| crystal | system | method | remark | result |
|---|---|---|---|---|
| oxygen vacancy (V_O) in the vicinity of the Si4O5N2/Si(001) interface | 0.6 Å into the Si from interface 2, at a site bonded to 2 Si, Fermi level at the VBM of Si, against O2 molecules | HISS | one site in one model; a nearby site is lower; a lower state of another sort isn't counted; not checked against measurements | defect formation energy E_f for q = 0 4.41 eV |
| O-site N dopant in a-Ga2O3 | mean over sites, Fermi level at the conduction band minimum, against ½N2 and ½O2 | HSE06 (relaxed in HSE06) | a learned potential made the glass; not checked against measurements, and a related check on crystals missed | E^f (q = +1) 6.33 eV; E^f (q = 0) 4.71 eV; E^f (q = -1) 3.14 eV |
| Ta(NH3)I3 adsorbed on the N termination of epsilon-TaN(10-11) | - | optB88-vdW//rev-vdW-DF2 | the same calculation in rev-vdW-DF2 missed its lab check; some starts fell apart, so it may be short-lived | formation energy ΔEf with respect to solid tantalum and gaseous HI, NH3 and H2 -7.59 eV |
| interstitial N2 in low-density a-InGaZnO4 (4.75 g/cm³) | at a site beside a void where it rests at charge 0 as an N2 molecule, with N bonded to no metal, and N bonded to no metal, Fermi level at the conduction band minimum, against N2 gas | DD-PBE0 | a learned potential made the glass; not checked against measurements; without dispersion; one site in one model | E^f (q = 0) -0.11 eV |
| adsorbed Al(iPr-MeAMD)(CH3) on NiAl(110) with both Al and Ni in the top layer | iPr-amd: N,N'-diisopropylacetamidinate | r²SCAN+rVV10//rev-vdW-DF2 | the same calculation in rev-vdW-DF2 missed its lab check | formation energy ΔEf with respect to solid aluminum and gaseous CH4, NH3 and H2 5.44 eV |
| IrF adsorbed on H-precovered Ir(211) with 5.5 H atoms per nm² | 1.09 nm² cell | rev-vdW-DF2 | this method missed its lab check on clean surfaces | formation energy, ΔE_form, using solid Ir, HF gas and H2 gas as references 0.35 eV; shift in adsorption energy vs. the clean surface (positive if weaker) 0.59 eV |
| interstitial N2 in a-InGaZnO with In:Ga:Zn = 1:4:1 | at a site beside a void where it rests at charge 0 as an N2 molecule, with N bonded to no metal, and N bonded to no metal, Fermi level at the conduction band minimum, against N2 gas | DD-PBE0 | a learned potential made the glass; not checked against measurements; without dispersion; one site in one model | E^f (q = 0) 1.64 eV |
| CH3C(O)2CHC(CH3)O adsorbate on Mo(111) | - | r²SCAN+rVV10//rev-vdW-DF2 | the same calculation in rev-vdW-DF2 missed its lab check | formation energy referenced to gas-phase CH4, H2O and H2 1.98 eV |
| one added water molecule (whole or as two hydroxyls) in amorphous In-Ga oxide (In:Ga = 1:1) | at a site beside a void where it rests at charge 0 as two hydroxyls, with O bonded to In at 2.13 Å, In at 2.21 Å, and O bonded to In at 2.13 Å, In at 2.14 Å, Fermi level at the conduction band minimum, against water vapour | DD-PBE0 | a learned potential made the glass; not checked against measurements, and a related check on crystals missed; without dispersion; one site in one model | E^f (q = 0) -0.71 eV |
| atomic O on Cp-precovered Rh(111) (1.9 Cp/nm²) | 1.57 nm² cell | r²SCAN+rVV10//rev-vdW-DF2 | the same calculation in rev-vdW-DF2 missed its lab check on clean surfaces; the slab's lower magnetic state isn't used | formation energy relative to H2O(g) and H2(g) 0.15 eV |
| Ti(N(CH3)2)2NCl adsorbed on N/Ti-terminated TiN(100) | - | r²SCAN+rVV10//rev-vdW-DF2 | the same calculation in rev-vdW-DF2 missed its lab check | formation energy referenced to solid Ti and gas-phase CH4, NH3, HCl and H2 -1.83 eV |
| Ni/Si-terminated NiSi(111) with adsorbed SiClF | - | optB88-vdW//rev-vdW-DF2 | the same calculation in rev-vdW-DF2 missed its lab check; some starts fell apart, so it may be short-lived | formation energy relative to HF(g), SiH4(g), HCl(g) and H2(g) -2.95 eV |
| Al/Rh-terminated RhAl(110) with adsorbed Rh(CH3)(PF3)2 | - | RPBE//rev-vdW-DF2 | the same calculation in rev-vdW-DF2 missed its lab check | formation energy referenced to solid Rh and gas-phase CH4, HF, PH3 and H2 -2.13 eV |
| F_i in a-In-Ga-Zn-O (In:Ga:Zn = 5:1:6) | at a site where it rests at charge -1 as a fluoride ion, with F bonded to Ga at 1.89 Å, Zn at 2.04 Å, In at 2.51 Å, Fermi level at the conduction band minimum, against ½F2 | DD-PBE0 | a learned potential made the glass; not checked against measurements; one site in one model | E^f (q = -1) -2.55 eV |
| CH3C(O)C(CH)CH2 adsorbate on Ru(10-11) | - | RPBE//rev-vdW-DF2 | the same calculation in rev-vdW-DF2 missed its lab check | formation energy referenced to gas-phase CH4, H2O and H2 5.74 eV |
| Mo(CO)2 adsorbate on Mo3Si(110), Si-terminated | - | RPBE//rev-vdW-DF2 | the same calculation in rev-vdW-DF2 missed its lab check | formation energy ΔEf with respect to solid molybdenum and gaseous CH4, H2O and H2 3.64 eV |
| interstitial O in amorphous Ga-Zn-O with an Ga/Zn atomic ratio of 1/1 | at a site where it rests at charge 0 as a peroxide ion, with O bonded to Zn at 2.02 Å, Ga at 2.04 Å, Zn at 2.25 Å, and O bonded to Zn at 1.99 Å, Zn at 2.02 Å, Fermi level at the conduction band minimum, against ½O2 | HSE06 (relaxed in HSE06) | a learned potential made the glass; not checked against measurements, and a related check on crystals missed; one site in one model | E^f (q = 0) 0.95 eV; E^f (q = -1) -0.15 eV; E^f (q = -2) -2.01 eV |
| Mo(CO)4 adsorbate on Mo5Si3(110), Si-terminated | - | RPBE//rev-vdW-DF2 | the same calculation in rev-vdW-DF2 missed its lab check | formation energy ΔEf with respect to solid molybdenum and gaseous CH4, H2O and H2 7.44 eV |
| CCHCHCHCC adsorbate on RuAl(100), Al-terminated | - | RPBE//rev-vdW-DF2 | the same calculation in rev-vdW-DF2 missed its lab check | formation energy relative to CH4(g) and H2(g) 10.53 eV |
| O-site F dopant in a-In2O3 | mean over sites, Fermi level at the conduction band minimum, against ½F2 and ½O2 | DFT (r2SCAN) | a learned potential made the glass; not checked against measurements; some sites trap no further electrons | E^f (q = +1) -1.70 eV |
| interstitial H near the interface of nitrided SiO2 on the polar faces of 4H-SiC | 1.0 Å into the 4H-SiC from interface 1, the Si face, (0001), of 4H-SiC against nitrided SiO2, bonded to 1 C + 1 Si at charge +1, bonded to 2 Si at charge -1, Fermi level at the VBM of 4H-SiC, against H2 molecules | HISS | one site in one model; its depth differs with its charge; not checked against measurements | defect formation energy E_f for q = -1 4.55 eV |
| Mo(NH)(CO) bound to the (001) face of β-Mo2N terminated by both molybdenum and nitrogen | - | rev-vdW-DF2 | this method missed its lab check | formation energy referenced to solid Mo and gas-phase CH4, H2O, NH3 and H2 1.39 eV |
| CH2NH2 adsorbate on NiSi2(111), Si-terminated | - | rev-vdW-DF2 | this method missed its lab check | formation energy referenced to gas-phase CH4, NH3 and H2 0.56 eV |
| Ta((CH3)3CN)(CH3NCH2)(N(CH3)2)2 adsorbed on Al-terminated Al3Ta(110) | - | RPBE//rev-vdW-DF2 | the same calculation in rev-vdW-DF2 missed its lab check | formation energy ΔEf with respect to solid tantalum and gaseous CH4, NH3 and H2 10.24 eV |
| CH3CHCH adsorbed on Sc/Si-terminated ScSi(010) (axes c < a < b) | - | RPBE//rev-vdW-DF2 | the same calculation in rev-vdW-DF2 missed its lab check; the program warned about an electronic state | formation energy relative to CH4(g) and H2(g) 3.14 eV |
| CH3CH2CH adsorbed on Al/Sc-terminated Al3Sc(111) | - | r²SCAN+rVV10//rev-vdW-DF2 | the same calculation in rev-vdW-DF2 missed its lab check | formation energy relative to CH4(g) and H2(g) 1.72 eV |
| nitrogen incorporated in place of oxygen in an amorphous Ga-Zn-O network (Ga-to-Zn ratio of 2 to 1) | at an O site originally bonded to Ga at 1.85 Å, Ga at 1.90 Å, Ga at 1.90 Å, Fermi level at the conduction band minimum, against ½N2 and ½O2 | hybrid DFT (HSE06) | a learned potential made the glass; not checked against measurements, and a related check on crystals missed; a single hole may be bound too weakly; one site in one model | E^f (q = 0) 4.43 eV |
| Al(CH3CH(CH2)CH3) adsorbed on Al-terminated θ-CuAl2(001) | - | r²SCAN+rVV10//rev-vdW-DF2 | the same calculation in rev-vdW-DF2 missed its lab check | formation energy, ΔE_form, using solid Al, CH4 gas and H2 gas as references 2.49 eV |
| HfCl2 adsorbed on Hf/N-terminated HfN(100) | - | RPBE//rev-vdW-DF2 | the same calculation in rev-vdW-DF2 missed its lab check | formation energy, ΔE_form, using solid Hf, HCl gas and H2 gas as references -3.33 eV |
| CH3NHCH2CH adsorbed on Ni(111) | - | r²SCAN+rVV10//rev-vdW-DF2 | the same calculation in rev-vdW-DF2 missed its lab check | formation energy referenced to gas-phase CH4, NH3 and H2 2.41 eV |
| an O vacancy near the interface of Al2O3 on GaN(0001) | 2.7 Å into the amorphous Al2O3 from interface 1, the Ga face, (0001), of GaN against Al2O3, at a site bonded to 3 Al, Fermi level at the VBM of GaN, against O2 molecules | DFT (r2SCAN) | one site in one model; includes a wider rearrangement of the stack; not converged with the cell's size; a lower structure may be missing; not checked against measurements | defect formation energy E_f for q = +2 0.90 eV |
| CH3N(CH)CH2CN(CH)CH3 adsorbed on Co(0001) | - | rev-vdW-DF2 | this method missed its lab check | formation energy referenced to gas-phase CH4, NH3 and H2 6.68 eV |